DFT results

LDA gives antimony-doped wurtzite AlN (16.7% of cation sites) (fully relaxed, single Al40Sb8N48 SQS, single domain) (remark: the same calculation in r2SCAN+rVV10 missed its lab check; the gap is narrow, which makes responses unsure) a piezoelectric constant d33 of 4.2 pm/V, a piezoelectric constant d31 of -1.6 pm/V, a piezoelectric constant d15 of -2.6 pm/V and a piezoelectric constant d33,f of a clamped film (along c) of 3.20 pm/V.

r²SCAN-D4//ωB97X-D3(BJ) predicts that the gas-phase oxidative addition MoCp2 + SiH2Cl2 → MoH(SiHCl2)Cp2 (remark: the same calculation in ωB97M-V missed its lab check on activation energies; spin-contaminated) has an activation enthalpy at 298 K (from separated reactants, singlet path) of 17.8 kJ/mol.

r²SCAN gives an In atom (with a share of the trapped electrons; neighbours O at 2.16, 2.19, 2.30, 2.56 and 2.57 Å; nearest metal Zn at 2.77 Å; 2.01 Å from the defect) at an O vacancy (charge 0; the missing O was bonded to 2 In and 2 Zn; nearest metals Zn at 1.7 Å, In at 2.0 Å, In at 2.1 Å, Zn at 2.4 Å and In at 3.2 Å) in amorphous oxide with a metal composition of In:Ga:Zn = 1:1:2 (remark: such values missed their lab check, which had only other elements; a learned potential made the glass) a quadrupole coupling C_Q of ¹¹⁵In of -296 MHz and a field-gradient asymmetry η of 0.57.

r²SCAN predicts that AlN (wurtzite), Zn content 8.33% and Hf content 8.33% of cation sites (no applied stress, one SQS realization with cell contents Al40Zn4Hf4N48) (remark: the same calculation in r2SCAN+rVV10 missed its lab check) has an electromechanical coupling kt² of 8.1 %.